When Li_Ge in α-quartz germanium dioxide is calculated with r²SCAN, the dNN(Li–O) at q = -3 is 1.94 Å and the Li off-site displacement, q = -3 is 0.28 Å. When one impact of a neutral 25 eV Xe atom on clean W(110) surface (0 K slab, normal-incidence trajectory whose line lies 0.87 Å from one W at the top and 0.84 Å from another W 2.1 Å under the top, taken at the projectile's force maximum) is calculated with r²SCAN (remark: not checked against measurements; one trajectory, not a mean), the system potential energy measured from that of the unperturbed target and the free projectile is 13.38 eV. When an O atom (bonded to 2 In and 2 Zn; 2.62 Å from the defect) at an O vacancy (charge 0; the missing O was bonded to 2 In and 2 Zn; nearest metals In at 1.5 Å, Zn at 2.0 Å, In at 2.5 Å, Zn at 2.5 Å and Zn at 3.3 Å) in a-In-Zn-O (cation ratio In:Zn = 1:5) is calculated with HSE06 on r2SCAN geometries (remark: such values missed their lab check; a learned potential made the glass; includes a lasting rearrangement of the glass), the ¹⁷O QCC (C_Q) is 3.59 MHz. When a nearest-neighbor P_Si–V_C pair in 3C-silicon carbide (3C polytype, charge 0, spin 1/2, about Cs symmetry, nucleus: Si with 4 C at 1.87 to 1.89 Å, 3.03 Å from the atom with the most spin) is calculated with DD-PBE0 on HSE06 geometries, the integrated spin magnetization in the atom's Voronoi volume is 0.021 electrons. We ran r2SCAN ΔSCF on r2SCAN+rVV10 geometries on a surface Ru atom (bonded to 9 Ru, and to C of the adsorbate; 0.1 Å above the adsorbate-free surface's top heavy atom) beside intact adsorbed Co(CO)3(NO) on clean Ru(0001) surface (surface concentration Γ = 0.99 nm⁻²) (remark: its lab check passed, but had no case like this; partly dissociated, with a bond stretched by over 18%) and found that its Ru 3d5/2 core-level binding energy (CLBE, Fermi-level reference, aligned to one measured peak) is 279.72 eV, its Ru 3d5/2 BE shift from the substrate signal is -0.28 eV, its initial-state contribution to the Ru 3d5/2 core-level shift relative to the substrate peak is -0.26 eV and its core-hole screening contribution to the Ru 3d5/2 BE shift relative to the substrate signal is -0.02 eV. We ran PBEsol on r2SCAN geometries on vacancy-assisted La migration in ZrSi2 (zirconium disilicide) in Cmcm, #63 (Si-site substitution with a V_Si partner, c < a < b setting) (remark: the same calculation in r2SCAN missed its lab check) and found that its Ea for diffusion at constant cv is -0.44 eV. We ran r2SCAN-D4/SMD//B3LYP-D4 on the reaction in which H3PO4 cleaves the Sn–N bond of Sn(OH)3-NHSn(OH)3, a model fragment of an oxidised tin nitride surface, in an aqueous medium (3 extra explicit H2O, [etchant] = 1 M, incoming ligand coordinates to the metal first) (remark: this method missed its lab check; includes the metal's uptake of water; the metal may hold too few waters; forms with a further bridge, which can be much lower, were left out) and found that its Gibbs energy change ΔG for forming the prereaction complex from the separated reactants at 25 °C is -130.3 kJ/mol, its G_rel of the Sn–O bond-forming, H-transfer transition state TS1 (25 °C, zero at separated reactants) is -120.6 kJ/mol and its relative free energy of the product complex (PC) at 25 °C, with the sum of the isolated reactants set to zero is -167.1 kJ/mol. When the H-O pair, with H interstitial and O substituting off-center for Ni, in NiSi (nickel monosilicide) in Pnma, #62 (MnP-structured host, 96-site supercell, separation 2.02 Å, disjoint first-neighbour shells, local environment of H: 1 Ni, 2 Si and of O: 3 Si) is calculated with r²SCAN (remark: not checked against measurements; may include binding to the vacancy beside O), the pair binding energy (positive when binding is favorable) is 0.447 eV. We ran PBEsol on Si self-diffusion along the Σ3 (112)[1-10] symmetric tilt grain boundary in diamond-cubic Si (defect charge state 0) (remark: not checked against measurements; a filled level lies in the conduction band, so the defect's own charge may not be the cell's) and found that its sum of migration energy along [11-1] and any defect formation energy is 3.08 eV. When ZrN (zirconium nitride) in Fm-3m, #225 (shear plane (110), shear direction [1-10], constant isotropic confining pressure 4 GPa, all other stresses relaxed, stress and strain zeroed after pressurization) is calculated with r²SCAN (remark: not checked against measurements; in r2SCAN an instability sets in before the peak), the ideal shear strength (first maximum of the true stress) is 29.0 GPa and the critical engineering shear strain at the stress peak is 21 %. We ran HSE06 on r2SCAN+rVV10 geometries on Hf0.5Zr0.5O2, polar orthorhombic Pca21 structure, O sublattice 1.56% vacant with no charge compensation ((001) thin film, in-plane biaxial strain 0%, one Hf16Zr16O63 quasirandom supercell, homogeneous ferroelectric switching along the Pbcm path in which O²⁻ penetrates the cation planes) and found that its theoretical energy gap (at the transition state) is 2.79 eV. We ran HSE06-D3//r2SCAN+rVV10 on MeOH adsorbed on amorphous Si3N4 with 4.3 F and 4.3 NH per nm² (coverage 0.86 per nm², intact) (remark: not checked against measurements; one small patch, and a learned potential made the glass; the surface is metastable, as it has a lower form) and found that its adsorption energy E_ads (negative = exothermic) is -0.64 eV. We ran r²SCAN on vacancy-compensated Gd-doped Pca2₁ HfO2, Gd on 6.25% of cation sites and vacancies on 1.56% of O sites (Hf30Gd2O63 SQS (one configuration), (111) film strained biaxially by +2%, collective polarization reversal with role reversal of polar and spacer layers) (remark: not checked against measurements; another path to the same state is lower) and found that its switching barrier Eb is 46.3 meV per formula unit. We ran PBE0-D3(BJ)/SMD//B3LYP-D4 on the aqueous reaction with reactants Si(NH2)3(NHSiF3) and H2O and products Si(NH2)4 and SiF3(OH) (pure water as a continuum only, non-dissociated solutes at 1 mol/L) (remark: checked against only a few measurements) and found that its G(products) − G(reactants) at 25 °C is -16.4 kJ/mol. When an O atom (bonded to 1 In and 2 Ga; 2.54 Å from the defect) at an O vacancy holding one H (charge +1; as H on metal; the missing O was bonded to 1 In and 2 Ga; nearest metals Ga at 1.8 Å, Ga at 1.9 Å, In at 2.1 Å, Ga at 3.0 Å and Ga at 3.3 Å) in amorphous In-Ga oxide (In:Ga = 1:2) is calculated with r²SCAN (remark: such values missed their lab check; a learned potential made the glass), the ¹⁷O QCC (C_Q) is 4.62 MHz and the electric-field-gradient (EFG) asymmetry η is 0.66. When Hf on Si's site next to interstitial O in α-quartz SiO2 in P3221 (in its lowest form at each charge) is calculated with HSE06 (remark: the supercell may bias an open shell's anisotropy; not checked against measurements), the Fermi level above EV at which the stable charge state changes between 0 and -1, for a hydrostatic volume change of -1.5% is 3.540 eV, the Fermi level above EV at which the stable charge state changes between 0 and -1, for a hydrostatic volume change of +1.5% is 3.522 eV, the (0/-1) charge transition level above the VBM at -2% biaxial strain in the (001) plane is 3.588 eV, the (0/-1) charge transition level above the VBM at +2% biaxial strain in the (001) plane is 3.470 eV, the defect level E(0/-1) − Ev in the most stable orientation, uniaxially stressed along [100] to -1% strain is 3.526 eV and the defect level E(0/-1) − Ev in the most stable orientation, uniaxially stressed along [100] to +1% strain is 3.499 eV. We ran r2SCAN ΔSCF on r2SCAN+rVV10 geometries on a C atom (bonded to 2 H, C and Zn; C-C 1.53 Å, C-Zn 1.92 Å) of intact adsorbed ZnEt2 on fluorinated m-HfO2(-111) slab with 18.3 F atoms per nm² of surface (surface concentration Γ = 0.76 nm⁻²) (remark: not checked against measurements; the surface is metastable, as it has a lower form; a bond of the surface opens) and found that its C 1s BE shift from C bonded to 2 H, C and Zn in gaseous ZnEt2 is -0.40 eV, its initial-state C 1s shift relative to C bonded to 2 H, C and Zn in diethylzinc vapour is 0.52 eV and its final-state (screening) part of the C 1s shift (relative to C bonded to 2 H, C and Zn in gaseous ZnEt2) is -0.92 eV. When the gas-phase ligand exchange Pt(CH3)3Cp + SiH3N(CH3)2 → Pt(N(CH3)2)(CH3)2Cp + SiH3CH3 is calculated with PW6B95-D3(BJ)//ωB97X-D3(BJ) (remark: not checked against measurements), the molar reaction enthalpy ΔrH at T = 298 K is 69.3 kJ/mol. When an O atom (bonded to 3 Al at 1.75 to 1.94 Å; 2.4 Å from the defect's centre; 3.0 Å into the amorphous Al2O3 from the electrode's outer plane) at an O vacancy (1.2 Å outside the electrode's outer plane) in a stack of amorphous Al2O3 film with Mo(110) top and bottom electrodes and 6.2 × 10¹⁴ cm⁻² of extra oxygen is calculated with r2SCAN ΔSCF (remark: atoms' shifts narrowly missed their lab check; one small model of the interface; the stack has a lower, rebuilt form; the shift's zero is unsure by a few tenths of an eV), the ΔEB(O 1s) relative to the mean EB 3 to 5.5 Å from the metal in amorphous Al2O3 without the defect is -0.66 eV. We ran r²SCAN on a Zn atom (bonded to 4 O; 2.53 Å from the defect) at an O vacancy holding two H (charge +2; as one H on metal and a hydroxyl; the missing O was bonded to 1 Ga and 3 Zn; nearest metals Ga at 1.6 Å, Zn at 2.1 Å, Zn at 2.1 Å, Zn at 2.6 Å and In at 3.4 Å) in amorphous In-Ga-Zn oxide (In:Ga:Zn = 1:3:6) (remark: such values missed their lab check; a learned potential made the glass) and found that its ⁶⁷Zn C_Q is -28.0 MHz and its electric-field-gradient (EFG) asymmetry η is 0.27. We ran r2SCAN+rVV10//rev-vdW-DF2 on the reaction CoCp(CO)2* → Co(cyclo[CCHCHCHCH])(CO)2* + H* on Co/Si-terminated CoSi(100) precovered with 5.1 I per nm² (surface cell area 1.56 nm²) (remark: the same calculation in rev-vdW-DF2 missed its lab check on clean surfaces' barriers; the barrier may be too high, as the path starts above the reactants' lowest state; the slab's lower magnetic state isn't used) and found that its activation barrier relative to the adsorbed reactant is 0.61 eV, its transition-state level on the energy profile, with the gas-phase reactant as zero is -0.06 eV and its TS energy shift, covered minus clean surface, gas-referenced is 2.37 eV. We ran HSE06 ΔSCF on r2SCAN geometries on a Ga atom (neighbours O at 1.82, 1.87, 1.95, 2.02 and 2.13 Å; nearest metal In at 3.03 Å) in amorphous In-Ga oxide (In:Ga = 2:1) (defect-free, quenched sample 8) (remark: not checked against measurements; a learned potential made the glass) and found that its Ga 2p binding energy relative to the average for gallium in the defect-free film is -0.17 eV. We ran HSE06 on wurtzite BeO with Zn on 25% of the cation sites (stress-free, one quasi-random Be36Zn12O48 cell) (remark: not checked against measurements) and found that its static dielectric constant perpendicular to c at fixed strain is 7.79, its static dielectric constant along c at fixed strain is 8.68, its εxx^∞ (x ⊥ c) is 3.16 and its optical dielectric constant along the c-axis is 3.22. When a nearest-neighbor Ga_Hf–N_O pair in HfZrO4 (HZO) in Pc, #7 (ordered alloy, lowest-energy configuration for each charge state) is calculated with HSE06 (remark: not checked against measurements), the relaxation volume in charge state +1 with the Fermi level at the valence band maximum is 3.5 Å^3 and the V_rel (q = +1, EF = CBM) is 5.3 Å^3.